First-principles data

Formula & Symmetry & System & Theory & Remark & Result \\
\hline
monoclinic ordered PbS$_{0.2}$Te$_{0.8}$ & C2/m & sodium-for-lead substitution (next to 6 Te), 1 in 15 & revTPSS & doubtful: it includes the strain energy of another functional's geometry & substitution energy -0.37 eV \\
triclinic RbAuS$_{2}$O$_{8}$ & P$\bar{1}$ & - & HSE06 hybrid DFT & - & calculated maximum bandgap in the neighbourhood of the Fermi energy 3.654 eV; calculated occupied-unoccupied gap 3.654 eV \\
PtAu4Cu5 & P4/mmm & - & SCAN+rVV10 & - & density of states N(E) averaged over approximately E$_{F}$ ± 0.2 eV 0.308 states/eV per atom \\
hexagonal CaAlAsO & P6$_{3}$mc & - & HISS & doubtful & electron effective mass 0.30 m_e \\
PtAuAgZn & P4mm & - & PET-MAD-S 1.6 (machine-learned potential) & - & volume 16.0 A^3/atom \\
WRu2Pt & P4/mmm & neutral Ru-on-Pt antisite, 32-atom cell, from the pure elements & PET-OMat-S (machine-learned potential) & - & defect formation energy 0.46 eV \\
infinite-layer SrCuO$_{2}$ & P4/mmm & fluorine-for-oxygen substitution, 1 in 16 & HSE06 hybrid DFT & doubtful: it includes the strain energy of another functional's geometry & substitution energy -1.99 eV \\
monoclinic SrAu$_{2}$Sn$_{2}$ & P2$_{1}$/m & - & r2SCAN meta-GGA & doubtful & density of states N(E) averaged over approximately E$_{F}$ ± 0.2 eV 0.417 states/eV per atom \\
tetragonal Ca$_{2}$RhIn$_{8}$ & P4/mmm & neutral indium vacancy defect (site 1 of 3), 33-atom cell & r2SCAN meta-GGA & - & avg. 1NN radial relaxation around the defect (+ outward, − inward) -0.049 angstrom; greatest distance moved by any host atom 0.170 angstrom \\
monoclinic ordered Ge$_{0.75}$Si$_{0.25}$C & Cm & - & mBEEF & doubtful: it includes the strain energy of another functional's geometry & heat of formation 0.67 eV/atom \\
orthorhombic ordered Cd$_{0.5}$Zn$_{0.5}$S(1 0 0) slab & Pmn2$_{1}$ & 3.9 Å film & r2SCAN meta-GGA & - & CBM depth below vacuum 3.38 eV \\
hexagonal Ca$_{3}$SiO$_{5}$ (C3S) & P6$_{3}$mc & fluorine-for-oxygen substitution (site 3 of 3), 1 in 20 & WC & - & total magnetic moment per cell 1 Bohr magnetons; maximum local spin moment 0.301 Bohr magnetons \\
Cd3InAlO6 & R3m & neutral Cd vacancy (site 3 of 3), 33-atom cell & r²SCAN+rVV10 & - & total magnetic moment per cell 2 Bohr magnetons; maximum local spin moment 0.446 Bohr magnetons \\
tetragonal Ba$_{3}$SrCa$_{2}$ & P4/mmm & - & DFT (PBEsol) & - & calculated band-gap energy 0.00 eV \\
tetragonal Mo$_{2}$RhPt & P4/mmm & neutral platinum on the molybdenum site, 32-atom cell & r²SCAN+rVV10+SOC & - & density of states N(E) averaged over approximately E$_{F}$ ± 0.4 eV 0.724 states/eV per atom \\
tetragonal RuPt & P4/nmm & - & DFT (PBEsol) & - & density of states N(E) averaged over approximately E$_{F}$ ± 0.4 eV 0.958 states/eV per atom \\